bixbyite indium oxide, vacant In site next to a vacant O site (Va_In–Va_O), charge 0, spin 1/2, on the In site with 6 O at a mean 2.19 Å, about C1 symmetry, nucleus: O with 4 In at 2.18 to 2.24 Å, 2.66 Å from the atom with the most spin
functional: HSE06
remark: this charge is never the stable one
integrated p spin density inside the atomic PAW sphere: 0.055 electrons